Calculations on orthorhombic TlHgAsS3 (Cmce) with r²SCAN+SOC yield a valence spin splitting of 0.00 meV, a valence spin splitting coefficient α of 0.00 eV Å, a conduction spin splitting of 0.00 meV and a conduction spin splitting coefficient α of 0.00 eV Å.
With r²SCAN, we obtain for trigonal EuPa2O6 (P-3m1) a nearest neighbours (Pa–O) of 2.07 Å and a nearest neighbours (Eu–O) of 2.47 Å.
Calculations on tetragonal Zr12TiIn3 (P4/mmm) with r²SCAN yield a mean Bader charge (Zr) of 0.35 e, a mean Bader charge (Ti) of 0.25 e and a mean Bader charge (In) of -1.49 e.
Calculations on orthorhombic dilanthanum tritelluride (Pnma) with r²SCAN+rVV10 yield a hole mass (along c) of 0.40 m_e, a hole mass (along a) of 0.60 m_e and a hole mass (along b) of 1.9 m_e.
Calculations on orthorhombic NiPtZn6 (Fmmm) with r²SCAN yield a states at Fermi level with spin-orbit coupling of 0.31 per eV per atom and a cohesive energy with spin-orbit coupling of 2.55 eV/atom.
Calculations on rhombohedral CaPuF6 (R-3m) with r²SCAN+U yield a mean Bader basin volume (Ca) of 12.0 Å³, a mean Bader basin volume (Pu) of 16.6 Å³ and a mean Bader basin volume (F) of 18.3 Å³.
With r²SCAN, we obtain for tetragonal Sr3Cu2O4F2 (I4/mmm) a Neel temperature of 224 K, a mean field temperature of 403 K, a Curie Weiss temperature of -321 K, a magnon bandwidth of 544 meV and a fastest magnon speed of 160 km/s.
With r²SCAN+rVV10, we obtain for tetragonal LaCoSi (P4/nmm) an electrons per atom (filled shells, La 5d) of 2.4, a band centre from the Fermi level (filled shells, La 5d) of -2.12 eV, an electrons per atom (filled shells, La 4f) of 0.2, a band centre from the Fermi level (filled shells, La 4f) of -1.79 eV, an electrons per atom (filled shells, Co 3d) of 7.9 and a band centre from the Fermi level (filled shells, Co 3d) of -2.11 eV.
Calculations on CaYCo4 (F-43m) with r²SCAN yield a states at the Fermi level of 1.23 per eV per atom.
With r²SCAN, we obtain for orthorhombic Sc2VC3 (Pbam) a permittivity at 633 nm (ε1) of 4.0 and a permittivity at 633 nm (ε2) of 12.
Calculations on Ag4TiS5 (I4) with HSE06 yield a calculated band gap of 0.41 eV.
Calculations on rhombohedral NaZnHSe (R-3m) with HSE06 yield a calculated band gap of 3.29 eV.
Calculations on tetragonal Y2Pd2B2CN (P4mm) with r²SCAN yield a mean interband ε2 from 800 to 2500 nm of 8.7.
Calculations on monoclinic K2HfBr2Cl4 (C2/m) with r²SCAN+SOC yield a valence spin splitting of 0.00 meV, a valence spin splitting coefficient α of 0.00 eV Å, a conduction split off energy of 0.30 eV, a conduction spin splitting of 0.00 meV and a conduction spin splitting coefficient α of 0.00 eV Å.
With r²SCAN+SOC, we obtain for yellow-phase rubidium tin triiodide (Pnma) a valence spin splitting of 0.00 meV, a valence spin splitting coefficient α of 0.00 eV Å, a conduction spin splitting of 0.00 meV and a conduction spin splitting coefficient α of 0.00 eV Å.
With r²SCAN, we obtain for trigonal AcRhTeO6 (P312) a gap slope with pressure of 25.3 meV/GPa, a calculated gap slope with log volume of -3.53 eV, a calculated least direct gap slope with log volume of -1.95 eV and a hydrostatic bulk modulus of 140 GPa.